DFT results

| compound | system | functional | remark | Arrhenius activation energy for the forward reaction (250 °C) [eV] | log10[k₊ (s⁻¹)] for the forward reaction at 250 °C | log10 of the rate constant of the reverse reaction in s⁻¹ at 250 °C |
|---|---|---|---|---|---|---|
| non-crystalline Al$_{2}$O$_{3}$ with 7.2 surface OH groups per square nanometer | reaction C10H23OSi* + H* → C10H24OSi at a full inhibitor layer of (dimethylamino)dimethyl(octyl)silane (bound by SiMe2(nOct)(NMe2) + H* → SiC10H23* + C2H7N; 2.7 per nm²), in-plane cell area 1.11 nm² | transition-state theory on ωB97M-V//r²SCAN+rVV10 | r2SCAN+rVV10 missed its lab check on layers' densities and losses; crowded by its periodic images; one patch of a glass that a learned potential made; the slab has a lower form | 0.38 | 9.3 | 11.4 |